DFT results

Q: What does PBEsol give for monoclinic LuBrI$_{2}$ (space group No. 11) (with the lattice vectors of LaBrI$_{2}$)?
A: The lowest zone-centre optic mode frequency (negative when imaginary) is 25.97 cm-1, the average high-frequency dielectric constant is 5.494 and the mean long-wavelength refractive index is 2.344.

Q: What does HSE06 give for tetragonal Al$_{7}$NP$_{6}$ (space group No. 119)?
A: The theoretical energy gap is 2.19 eV.

Q: What does HSE06 give for rhombohedral strontium palladium germanide Sr$_{2}$Pd$_{3}$Ge (space group No. 166)?
A: The average volume per atom is 20.5 Å3/atom.

Q: What does SevenNet-0 (machine-learned potential) give for rhombohedral Sr-Au-Sn compound SrAu$_{2}$Sn (space group No. 166)?
A: The formation energy from the elements is -0.63 eV/atom.

Q: What does HSE06 give for rhombohedral tantalum vanadium molybdenum oxide TaV$_{2}$MoO$_{6}$ (space group No. 146) (at 7.5 GPa) (remark: doubtful)?
A: The theoretical energy gap is 1.89 eV.

Task: estimate the r2SCAN result for CaGa2SiP3N (space group Cm).
Answer: crystallographic density D$_{x}$ 3.541 g/cm^3, average nearest-neighbour interatomic distance 2.067 angstrom, lattice constant a 8.274 angstrom, b 7.564 angstrom, c 6.050 angstrom and β (conventional cell) 128.8 deg

Task: estimate the rVV10 result for trigonal ZrSnSe$_{3}$Te (space group No. 156) (with the lattice vectors of ZrTiSe$_{3}$Te).
Answer: DOS within ~0.2 eV of E$_{F}$ 0.390 states/eV per atom

Q: What does PET-OMAD-S+D3(BJ) (machine-learned potential) give for Al2BAs3 (space group I-4m2) (-0.75% biaxial strain in the (001) plane)?
A: The mean phonon thermal conductivity κ$_{ph}$ at a temperature of 300 K is 38.56 W/m-K, the in-plane (⊥ c) lattice thermal conductivity at 300 K is 45.51 W/m-K and the average lattice thermal conductivity of the isotopically pure crystal at 300 K is 39.00 W/m-K.